First-principles data

When a (110) film of ZrAu2 (about 10 Å thick) is calculated with WC, the computed band gap is 0.00 eV. When the BiSTe (110) surface (space group C2/m, no. 12) (16.4 Å film) is calculated with hybrid DFT (HSE06), the computed band gap is 0.00 eV.